Simulation summary

fluorinated monoclinic ZrO2(001) carrying 7.5 μ-F per nm², after 3.7 HF per nm² have adsorbed, reaction HF(g) → HF(surface, split or whole), in-plane supercell area: 1.07 nm2; r²SCAN+rVV10 (remark: not checked against measurements); mean differential reaction energy over the range from zero to this coverage -1.58 eV; mean differential reaction energy over the coverage step from 1.9 per nm² to this coverage -1.54 eV
amorphous Al2O3 surface with an OH density of 7.2 nm⁻², HfCl4 adsorbed on a full inhibitor layer of bis(dimethylamino)dimethylsilane (bound by SiMe2(NMe2)2 + H* → SiC4H12N* + C2H7N; 1.8 per nm²), less one molecule per cell,, 1.11 nm² periodic slab model; HSE06-D3(BJ)//r²SCAN+rVV10 (remark: not checked against measurements; includes a rearrangement of the surface; one patch of a glass that a learned potential made; the slab has a lower form); non-dissociative adsorption energy (negative if bound) -2.85 eV
AlZr2 (space group I4/mcm, No. 140), crystal structure from r2SCAN; LAK + Boltzmann transport with a constant mean free path (remark: the same calculation in r2SCAN missed its lab check); effective carrier density derived from the magnitude of the averaged Hall coefficient at 295 K 6.15 ×10²² cm⁻³; Hall mobility per nm of mean free path at 295 K 0.747 cm² V⁻¹ s⁻¹
glassy InGaZnO4, O atom (of a hydroxyl; neighbours Zn at 2.04 Å (which has 5 O), Ga at 2.17 Å (6 O), In at 2.32 Å (6 O); H at 0.986 Å; 0.99 Å from the defect) at interstitial H (charge +1; as a hydroxyl; nearest metals Zn at 2.2 Å, In at 2.6 Å, Ga at 2.7 Å, In at 2.8 Å and Ga at 2.9 Å), 1 eV line broadening, absolute energy scale set by the measured peak of ZnO; LAK with a full core hole on r²SCAN geometries (remark: not checked against measurements; a learned potential made the glass); σ_peak (O K-edge absorption, 1st of 2 peaks) 1.41 Mb; O K-edge absorption cross section at the 2nd of 2 peaks 1.14 Mb
C (space group Fd-3m, No. 227), lattice C atom given an initial recoil energy, PKA bonded to 4 C, 184-atom supercell, T = 0 K, recoil about 3° off [100] and 52° from the direction to a bonded neighbor, impact parameter 0.2 Å with the C atom 3.5 Å ahead, single trajectory at a PKA energy of 32.6 eV; RPBE on r²SCAN geometries (remark: not checked against measurements); excess potential energy ΔE_pot over the pristine lattice at the trajectory's highest-energy snapshot 28.58 eV
the gas-phase dissociative ionization e⁻ + AlCl2(SH) → AlCl(SH)⁺ + Cl + 2 e⁻; PBE0-D3(BJ)//ωB97X-D3(BJ) (remark: not checked against measurements); thermodynamic threshold energy at 0 K 12.41 eV
zinc-blende InP (space group F-43m), interstitial P, charge 0, spin 1/2, about Cs symmetry, nucleus: P with 1 P at 2.13 Å and 3 In at 2.52 to 2.62 Å, 2.13 Å from the atom with the most spin; r²SCAN on HSE06 geometries; Voronoi atomic spin population ρ 0.196 electrons
Sn substituting for Mo in free-standing monolayer 2H-MoTe2; r²SCAN+rVV10 (remark: such values missed their lab check); double acceptor level (-1/-2) above E_v 1.39 eV; double acceptor level (-1/-2) below E_c -0.22 eV; ε(-1/-2) vs. vacuum -3.68 eV
a-In-Zn-O (cation ratio In:Zn = 1:3), O atom (bonded to 1 In and 3 Zn; 2.84 Å from the defect) at an O vacancy (charge 0; the missing O was bonded to 1 In and 3 Zn; nearest metals Zn at 1.7 Å, In at 1.9 Å, Zn at 2.1 Å, Zn at 2.4 Å and Zn at 3.2 Å); r²SCAN (remark: not checked against measurements; a learned potential made the glass; it may ionize in a larger cell; with the core hole its sign may differ); O 1s binding energy shift without final-state effects, relative to the O average in the defect-free film -0.04 eV; initial-state O 1s core-level binding energy shift relative to the same atom in the defect-free structure 0.34 eV
SiCl2I(ads) → SiClI(ads) + Cl(ads) on Si-terminated PtSi(011) (axes b < a < c); rev-vdW-DF2 (remark: not checked against measurements); reaction energy for separately adsorbed reactants and products -0.41 eV
gaseous Ag(N2), name: (dinitrogen)silver; B2GP-PLYP-D3(BJ)//ωB97X-D3(BJ) (remark: not checked against measurements); first vertical ionization energy 7.45 eV; ionization energy (adiabatic) 6.94 eV; electron affinity at the fixed neutral geometry 1.11 eV; electron affinity (adiabatic) 1.16 eV; vertical photodetachment energy of the anion 1.17 eV
amorphous SiO2 with 4.1 OH per nm², band of the rock of CH3 bonded to N (the higher in wavenumber of 2 such; 3 modes per cell) at the reacting site before the step O-H* + O-Hf(NEtMe)3* → (O)2Hf(NEtMe)2* + HNEtMe (earlier: Hf(NEtMe)4 binds at O-H and loses NEtMe as HNEtMe), 1.5 nm² cell; r²SCAN+rVV10 (remark: one small patch, and a learned potential made the glass); contrib. of named motion to band 36 %